Simulation summary

GGA-PBE run on KLaTe2 in R-3m, +2% uniaxial strain along [1-100] finished: energy relative to the unstrained cell = 1.806 meV/atom, uniaxial stress, positive in tension = 0.747 GPa
CHGNet 0.3.0 (machine-learned potential) run on Co3Ge2 in P-6m2, +1.5% uniaxial strain along [0001], other dimensions held finished: energy relative to the unstrained cell = 2.235 meV/atom, uniaxial stress, positive in tension = 3.477 GPa
GGA-PBEsol run on Si8C5Ge3 in Cm, +2.4% uniaxial deformation along [001], cell otherwise fixed finished: calculated band gap = 0.0 eV
GGA-PBE run on Sn2Ge2SeTe3 in Cm finished: lattice constant a = 14.45 Å, lattice constant b = 4.309 Å, lattice constant c = 7.758 Å, density = 5.932 g/cm³, mean distance to the nearest neighbour = 2.872 Å, β of the conventional cell = 101.8 °